First-principles data

Sr2Zn3CdO6 (strontium zinc cadmium oxide) [C2], keeping the Ba2Zn3CdO6 lattice by HISS+SOC → computed minimum direct band gap 3.144 eV
Sn2Si4GeC [Cmm2] by MS2 (remark: doubtful: it includes the strain energy of another functional's geometry) → Sn2Si5C–Sn2Ge5C mixing energy (Cmm2 endmembers as reference) -8.094 meV/atom
RbIn2TlSe4 (rubidium indium thallium selenide) [P-6m2], biaxial ε_∥ = -2%, (10-10) plane by r2SCAN → frequency of the lowest Γ-point optical mode (negative values denote imaginary frequencies) 35.32 cm-1, one-third of the trace of the high-frequency dielectric tensor 7.836, polarization-averaged long-wavelength refractive index 2.799
Rb4HClBr2 [P2/m], -3% [001] uniaxial strain by LDA → average volume per atom 32.9 Å³ per atom
KLiCu2Br4 (potassium lithium copper bromide) [I222] by GW (G0W0 from r²SCAN) → computed minimum direct band gap 4.413 eV
intermetallic ZrSn2 [I4/mcm], keeping the NbSn2 lattice by PBEsol → frequency of the lowest Γ-point optical mode (negative values denote imaginary frequencies) 54.79 cm-1
Rb4SSe [P4/mmm] by PBEsol → compression modulus 17 GPa
intermetallic Ba2Mg2CuAg [Imma] by PBEsol → longitudinal sound velocity v_l (polycrystalline) 2.706 km s⁻¹, transverse acoustic velocity v_T in polycrystalline form 1.412 km s⁻¹, Debye characteristic temperature from elastic data 152.7 K
PbCdSSe [P3m1], on the lattice of PbHgSSe by HSEsol → computed band gap 1.90 eV
Rb2NaZnF6 (rubidium sodium zinc fluoride) [Fm-3m] by r2SCAN (remark: without LO-TO splitting) → top zone-centre optical mode 453 cm-1
intermetallic MoAgNi2 [I-4m2], keeping the MoRuNi2 lattice by AM05 → DOS within ~0.2 eV of E_F 1.053 states/eV per atom, ⟨v_F⟩ 2.291 10⁵ m/s, largest atomic spin magnetic moment 0.000 μ_B
Ta2WSi2 [P4/mbm] by PBEsol → E_form -0.48 eV/atom
CsAlSi [P63/mmc] by r2SCAN → average volume per atom 32.7 Å³ per atom
Si3C [P3m1] by PBEsol → in-plane ρ_0 × λ (⊥ c) 15.21 10⁻¹⁶ Ω m², ρλ along the c-axis 36.19 10⁻¹⁶ Ω m²
CsMg2Cd2As3 [Pmmm] by PBEsol (remark: doubtful) → static k value 18.6
Ta [Im-3m] by PBEsol → bulk resistivity at room temperature 12.6 μΩ-cm; vs experimental value: resistivity 13.1 μΩ cm (293 K)
CdZn2S3 (cadmium zinc sulfide) [Cmc21] by r²SCAN+rVV10 → average volume per atom 21.1 Å³ per atom
Ta3W2 [R-3m] by PET-OMat-S (machine-learned potential) (remark: without LO-TO splitting) → top zone-centre optical mode 175 cm-1
MoSiC2 [R3m] by LAK → computed band gap 0.00 eV
GaTi4GeN2 [P-6m2] by PET-OMat-S (machine-learned potential) → compression modulus 152 GPa
GeCu2O4 [Fddd], (110) in-plane biaxial strain of +2%, no out-of-plane cell relaxation by r²SCAN+D3(BJ)-ATM → magnetization M 0.00 Bohr magnetons per atom
Hg3Zn4S7 [I-4m2] by Stillinger-Weber (force field) → compression modulus 77 GPa
Ba3SrNb2O9 (barium strontium niobium oxide) [P-3m1], +2% [11-20] uniaxial strain by evGW0@r²SCAN → computed band gap 4.79 eV
Ca3TaO4 (calcium tantalum oxide) [P2/c] by r2SCAN → ρ 6.047 g cm⁻³, average distance from each atom to its closest neighbor 2.287 angstrom, cell length a 5.847 angstrom, unit-cell edge length b 6.644 angstrom, c-axis length 5.458 angstrom, lattice angle β of the conventional cell 108.9 deg
Li3Ti3Ir3Sn2Si [Imm2] by PBEsol → Voigt–Reuss–Hill shear modulus 82.33 GPa, VRH Young's modulus 211.2 GPa, highest zone-center phonon frequency of the computed cell 471.3 cm-1, LiTiIrSn–LiTiIrSi mixing energy (F-43m endmembers as reference) 5.913 meV/atom, Hill-averaged Poisson ratio 0.282, longitudinal sound velocity v_l (polycrystalline) 5.313 km s⁻¹
CBrN [Pmmn] by r²SCAN+D3(BJ) → frequency of the lowest Γ-point optical mode (negative values denote imaginary frequencies) 53.45 cm-1
ZrWV4 [F-43m] by r2SCAN → average volume per atom 15.2 Å³ per atom
intermetallic Ni2AuGa [P4/mmm] by PBEsol → frequency of the lowest Γ-point optical mode (negative values denote imaginary frequencies) 102.3 cm-1
Ta2TiN3 (tantalum titanium nitride) [P-62c] by r2SCAN → bulk resistivity at room temperature 26.3 μΩ-cm
AlCdSiN3 [P21], biaxial ε_∥ = +3%, (100) plane by r2SCAN → frequency of the lowest Γ-point optical mode (negative values denote imaginary frequencies) 108.8 cm-1
ordered In0.25Al0.75N [R3m], biaxial ε_∥ = +2.4%, (0001) plane by PBEsol → average volume per atom 12.1 Å³ per atom
HfBaP2O8 [P-3m1] by r2SCAN → frequency of the lowest Γ-point optical mode (negative values denote imaginary frequencies) -64.93 cm-1, one-third of the trace of the high-frequency dielectric tensor 2.853, polarization-averaged long-wavelength refractive index 1.689, Δn (n_e − n_o) 0.001